Calculated properties

PtPdNi2Si4 in Pm (-3.6% biaxial strain in the (010) plane) was studied in LDA+SOC, where its DOS within ~0.2 eV of EF equals 0.320 states/eV per atom. Within PBEsol, Hf2Mo3N6W in P3m1 (at 6 GPa) is found to have an atomic volume of 10.2 Å³/atom. Within PBEsol, BaO6PbZr2 in Pmm2 is found to have a total (electronic + ionic) dielectric constant of 77.9. MgS in P63mc (-1% biaxial strain in the (0001) plane) was studied in B3LYP, where its computed minimum vertical band gap equals 5.068 eV.